{"compound": "ordered Ta0.25Nb0.75As0.25P0.75", "space_group": "Cm", "method": "r2SCAN+D3(BJ)-ATM", "electronic density of states near the Fermi level (within about 0.4 eV) [states/eV per atom]": 0.208}
{"compound": "rutile CrO2", "space_group": "P42/mnm", "system": "gallium-on-chromium substitution (Ga_Cr), substitution level 1/8", "method": "SCAN", "electronic density of states near the Fermi level (within about 0.4 eV) [states/eV per atom]": 0.270, "spin polarisation in the vicinity of the Fermi level [%]": 99.84, "net μ_spin per cell [Bohr magnetons]": 13, "highest spin moment of any atom [Bohr magnetons]": 2.235}
{"compound": "AuSb2GaTe5", "space_group": "P3m1", "method": "DFT-PBE", "electronic density of states near the Fermi level (within about 0.4 eV) [states/eV per atom]": 0.407}
{"compound": "Ta2NbC2Si", "space_group": "I4mm", "system": "Hf substituting for Nb, 1 in 5", "method": "DFT-PBE", "electronic density of states near the Fermi level (within about 0.4 eV) [states/eV per atom]": 0.335}
{"compound": "L12 Cu3Ag", "space_group": "Pm-3m", "system": "neutral Cu-on-Ag antisite, 32-atom cell", "method": "DFT-PBEsol", "electronic density of states near the Fermi level (within about 0.4 eV) [states/eV per atom]": 0.315}
{"compound": "Pt10AuAlAsP", "space_group": "Pmm2", "method": "DFT-PBE", "electronic density of states near the Fermi level (within about 0.4 eV) [states/eV per atom]": 0.468, "excess enthalpy over a mechanical mixture of Pmmm Pt10AuAlP2 and Pmmm Pt10AuAlAs2 [meV per atom]": 3.620}
{"compound": "Zr2AlC MAX phase", "space_group": "P63/mmc", "system": "neutral Al interstitial, 32-atom cell", "method": "DFT-PBE", "electronic density of states near the Fermi level (within about 0.4 eV) [states/eV per atom]": 0.345}
{"compound": "ZrNbCN", "space_group": "P4/mmm", "system": "neutral Nb vacancy, 32-atom cell", "method": "DFT-PBE", "electronic density of states near the Fermi level (within about 0.4 eV) [states/eV per atom]": 0.350}